Formula, Symmetry, Method, Remark, Relative energy E_rel (reference: P63/mmc structure) [meV/atom]
SnIr, R-3m, LDA (VWN), doubtful: it includes the strain energy of another functional's geometry, 310.6